Simulation summary

Task: estimate the r2SCAN+rVV10//rev-vdW-DF2 result for the surface reaction SiH3CH3_ad → SiH2CH3_ad + H_ad on Si-terminated MoSi2(112) (tetragonal phase) in the presence of 8.1 coadsorbed Cl per nm² (simulation cell of 1.24 nm² in the surface plane) (remark: the same calculation in rev-vdW-DF2 missed its lab check on clean surfaces' barriers; the surface itself rearranges; the layer has a lower arrangement that the search missed; the layer rearranges into a higher form than its reference, and a lower one may exist; may include a further rebuilding of the surface).
Answer: E_TS − E_IS, with the adsorbed reactant as initial state 1.60 eV

Task: estimate the DFT-r2SCAN result for an O atom (bonded to 4 In; 3.00 Å from the defect) at an O vacancy (charge +2; the missing O was bonded to 3 In and 1 Ga; nearest metals In at 2.3 Å, In at 2.4 Å, Ga at 2.4 Å, In at 2.5 Å and Ga at 3.7 Å) in a-InGaZnO (In:Ga:Zn = 3:2:1) (remark: not checked against measurements; a learned potential made the glass; without the cell's charged background, about 0.2 eV higher per unit of positive charge; with the core hole its sign may differ).
Answer: O 1s binding energy shift in the initial-state approximation, relative to the O mean in the pristine film 0.31 eV and change in the atom's initial-state O 1s binding energy on introducing the defect 0.37 eV

Task: estimate the DFT-r2SCAN result for interstitial H near the interface of Si3N4 on the polar faces of Al0.25Ga0.75N (2.0 Å into the amorphous Si3N4 from interface 2, the N face, (000-1), of Al0.25Ga0.75N against Si3N4, bonded to 1 N at charge +1, bonded to 1 N at charge -1) (remark: one site in one model; one charge is only metastable; the defect moves or rebonds away from this site; the H stays a proton, with its electrons on the stack's own atoms; the same calculation in HSE06 missed its lab check).
Answer: +1/0 CTL relative to the Al0.25Ga0.75N VBM 2.99 eV

Q: What does DFT-r2SCAN give for zirconium nitride (ZrN) in No. 225 (constant hydrostatic P = 4 GPa, tension ∥ [100], other σ_ij relaxed, σ and ε referenced to the state under P alone)?
A: The true tensile stress at 1% strain is 5.06 GPa, the true tensile stress at 2.5% strain is 11.7 GPa, the true tensile stress at 5% strain is 20.7 GPa and the true tensile stress at 7.5% strain is 27.1 GPa.